Calculated properties

WO2Cl2(a) + H(a) → WO2Cl(a) + HCl(a) on tetragonal WSi2(112) (Si-terminated)
functional: RPBE//rev-vdW-DF2
remark: this method puts whole depositions too far uphill
reaction energy (each species adsorbed separately): 0.75 eV

perovskite-type SrTiO3 in which tin replaces 3 of the titanium atoms in 8 formula units, space group P1, single quasi-random configuration, relaxed stress-free cell, referred to pseudocubic axes a ≤ b ≤ c
functional: LDA
remark: not checked against measurements; functionals disagree on how polar it is; omits the quantum motion that keeps real SrTiO3 non-polar; includes local shifts around the defects
mean polar displacement of Ti along a: 0.022 Å
mean polar displacement of Ti along b: 0.019 Å
mean polar displacement of Ti along c: 0.019 Å